Calculated properties

single Li adatom on free-standing pristine graphene under 6% biaxial tensile strain, in its adsorbed configuration / r2SCAN+rVV10 / q_Bader(Li): 0.92 e / closest Li–C distance: 2.28 angstrom